When isolated Ni adatom on an unsupported GaS monolayer is calculated with HSE06 hybrid DFT (remark: a hybrid suits the metal reservoir poorly; not checked against measurements), the formation energy when neutral (from fcc Ni) is 1.67 eV.
We ran rev-vdW-DF2 on Sb_Se defect in a free-standing 2H-WSe2 monolayer (remark: a lower bound, as the guest's own compounds aren't counted; not checked against measurements) and found that its formation energy when neutral (W-rich, with Sb from solid Sb) is 1.45 eV and its formation energy when neutral (Se-rich, with Sb from solid Sb) is 2.19 eV.